crystal; case; theory; breaking N-H bond distance at the TS [Å]; imaginary frequency of the transition state (magnitude, rigid slab) [cm⁻¹]; Bader charge on the adsorbate in the transition state (net) [e]; ZPE correction to the forward barrier [eV]
elementary step NH3* → NH2* + H* on Ir(211) precovered with 1.6 cyclopentadienyl groups per nm²; A = 1.82 nm²; rev-vdW-DF2; 1.56; 997; -0.11; -0.22
reaction HMe-amd* → Me-amd* + H* on Al/Cu-terminated θ-CuAl2(101); HMe-amd: N,N'-dimethylacetamidine, Me-amd: N,N'-dimethylacetamidinate; rev-vdW-DF2; 1.41; 1065; -0.73; -0.21